{"formula": "amorphous In-Zn mixed oxide with a molar In-to-Zn ratio of 1:5", "case": "In atom (bonded to 5 O; to 6 O without the defect; 2.50 Å from the defect) at an O vacancy (charge 0; the missing O was bonded to 1 In and 3 Zn; nearest metals Zn at 1.7 Å, Zn at 1.7 Å, Zn at 1.7 Å, In at 2.5 Å and In at 3.4 Å)", "xc": "HSE06 on r2SCAN geometries", "remark": "such values missed their lab check, which had only other elements; a learned potential made the glass", "quadrupole coupling C_Q of ¹¹⁵In [MHz]": -206}